GGA-PBE run on GaN, tungsten incorporated on the gallium sublattice (W_Ga), biaxial ε∥ = +0.75% on (0001), doping level 1/18 (remark: doubtful: the moment doesn't fit the electron count, so bands are partly filled on this k-mesh) finished: net spin moment of the cell = 1.969 μB, largest spin moment on one atom = 0.733 μB
GGA-PBEsol run on SnTi2O6 (C2, monoclinic), neutral hydrogen at an interstitial site (H_i), 36-atom simulation cell finished: net spin moment of the cell = 1 μB, largest spin moment on one atom = 0.121 μB
PBE+D3(BJ) run on ordered In0.5Ga0.5Se0.75Te0.25 (P3m1, trigonal), phosphorus incorporated on the selenium sublattice (P_Se) (site 3 of 3), x_P = 8.33% (remark: doubtful) finished: net spin moment of the cell = 0.170 μB, largest spin moment on one atom = 0.026 μB
GGA-PBE run on Sr2LaFeO6 (R-3), Ba substituting for Sr, 1 in 6 finished: net spin moment of the cell = 9.002 μB, largest spin moment on one atom = 2.436 μB
r2SCAN+rVV10 run on Y2Sc2In3N7 (Imm2), C substituting for N (site 1 of 7), 14.3% C (remark: doubtful: the moment doesn't fit the electron count, so bands are partly filled on this k-mesh) finished: net spin moment of the cell = 0.732 μB, largest spin moment on one atom = 0.373 μB
PBE+D4 run on Al2PAs (P3m1), neutral Al vacancy (next to 3 As and 1 P), 36-atom cell finished: net spin moment of the cell = 1.072 μB, largest spin moment on one atom = 0.468 μB
RPBE run on ordered Al0.25Ga0.75Sb (P-43m, cubic), germanium incorporated on the antimony sublattice (Ge_Sb), x_Ge = 25% (remark: doubtful) finished: net spin moment of the cell = 0.000 μB, largest spin moment on one atom = 0.000 μB
LDA run on HfSnSe4 (P-3m1), Cl substituting for Se (next to 3 Hf), 1 in 16 (remark: doubtful) finished: net spin moment of the cell = 0.001 μB, largest spin moment on one atom = 0.000 μB
PBE+D3(BJ) run on ordered LaCl1.5Br1.5 (Pm, monoclinic), selenium incorporated on the chlorine sublattice (Se_Cl) (next to 4 Br, 4 Cl and 3 La), x_Se = 16.7% finished: net spin moment of the cell = 1 μB, largest spin moment on one atom = 0.815 μB
LDA run on chalcopyrite MgSiN2 (I-42d, tetragonal), neutral silicon-on-nitrogen antisite (Si_N), 32-atom simulation cell finished: net spin moment of the cell = 0.999 μB, largest spin moment on one atom = 0.661 μB
GGA-PBE run on rutile-type ZrO2, neutral nitrogen at an interstitial site (N_i), 24-atom simulation cell finished: net spin moment of the cell = 1 μB, largest spin moment on one atom = 0.441 μB
GGA-PBEsol run on rutile TiO2 (P42/mnm), neutral H interstitial, 24-atom cell (remark: doubtful) finished: net spin moment of the cell = 0.349 μB, largest spin moment on one atom = 0.055 μB
PBE+D3(BJ) run on Ga4Se3S (P3m1), Pb substituting for Ga (site 2 of 4), 1 in 16 (remark: doubtful: the moment doesn't fit the electron count, so bands are partly filled on this k-mesh) finished: net spin moment of the cell = 0.667 μB, largest spin moment on one atom = 0.091 μB
GGA-PBE run on ordered PbZr0.5Ti0.5O3 (I4mm, tetragonal), antimony incorporated on the lead sublattice (Sb_Pb), 1/8 substitution (remark: doubtful: the moment doesn't fit the electron count, so bands are partly filled on this k-mesh) finished: net spin moment of the cell = 0.704 μB, largest spin moment on one atom = 0.205 μB
r²SCAN run on ordered Ge0.875Si0.125 (P3m1, trigonal), gallium incorporated on the germanium sublattice (Ga_Ge) (site 2 of 7), x_Ga = 14.3% (remark: doubtful) finished: net spin moment of the cell = 0.165 μB, largest spin moment on one atom = 0.050 μB
rev-vdW-DF2 run on WMoS2Se2 (P3m1), neutral Mo vacancy, 24-atom cell (remark: doubtful: the moment doesn't fit the electron count, so bands are partly filled on this k-mesh) finished: net spin moment of the cell = 0.753 μB, largest spin moment on one atom = 0.116 μB
GGA-PBE run on GeSi2N4 (Pm, monoclinic), antimony incorporated on the germanium sublattice (Sb_Ge) (site 1 of 2), 1/4 substitution finished: net spin moment of the cell = 1 μB, largest spin moment on one atom = 0.186 μB
WC run on enargite-type Cu3PS4, neutral native phosphorus interstitial (P_i), 32-atom simulation cell finished: net spin moment of the cell = 0.977 μB, largest spin moment on one atom = 0.192 μB
r²SCAN run on K3Ta2NbO9 (P4/mmm, tetragonal), neutral oxygen vacancy (V_O) (site 2 of 4), 30-atom simulation cell (remark: doubtful: the moment doesn't fit the electron count, so bands are partly filled on this k-mesh) finished: net spin moment of the cell = 1.051 μB, largest spin moment on one atom = 0.175 μB
GGA-PBE run on Al2AsSb (R3m), neutral Sb vacancy, 28-atom cell finished: net spin moment of the cell = 0.917 μB, largest spin moment on one atom = 0.046 μB
GGA-PBE run on M'-type YTaO4, zirconium incorporated on the tantalum sublattice (Zr_Ta), 1/4 substitution finished: net spin moment of the cell = 0.979 μB, largest spin moment on one atom = 0.172 μB
HSE run on GeBi2Te4, cadmium incorporated on the bismuth sublattice (Cd_Bi) in a sheet, +1% in-plane biaxial strain, 1 in 8 substituted (remark: doubtful) finished: net spin moment of the cell = 0.498 μB, largest spin moment on one atom = 0.043 μB
r²SCAN run on TaNbO5 (Pm), N substituting for O (next to 2 Ta), 1 in 20 finished: net spin moment of the cell = 1 μB
GGA-PBE run on ordered MoSSe0.5Te0.5, iron incorporated on the molybdenum sublattice (Fe_Mo) (next to 3 S, 2 Se and 1 Te) in a sheet, x_Fe = 12.5% finished: net spin moment of the cell = 2 μB, largest spin moment on one atom = 1.292 μB